- ZnHfN2 in P3m1, trigonal, [0001] axis strained by +4.5%, remaining dimensions unchanged: HSE06 calculated band gap 2.78 eV